Simulation summary

| Compound | Symmetry | Case | Functional | Net spin on all the C atoms [electrons] | Net spin on all the Cl atoms [electrons] | Net spin on all the Sc atoms [electrons] | Net spin on all the Si atoms [electrons] |
|---|---|---|---|---|---|---|---|
| 4H-SiC | P63mc | chlorine-scandium pair (Cl(C)–Sc(Si)), 4H host, +1 charge state, spin-1/2 center at quasi-cubic C and Si sites, symmetry close to Cs | DD-PBE0 on HSE06 geometries | 0.25 | 0.02 | 0.00 | 0.72 |